Within PBE0@PBE, the (101̄0) facet of AlN (d_slab = 5.4 Å) is found to have an EA of 2.47 eV. In experiments on AlN (wurtzite, P63mc), the electron affinity is 1.9 eV (298 K).

The (010) facet of InAl₂P₂As [Imm2, orthorhombic] (d_slab = 12.0 Å) was studied in GGA-PBEsol, where its EA equals 4.49 eV.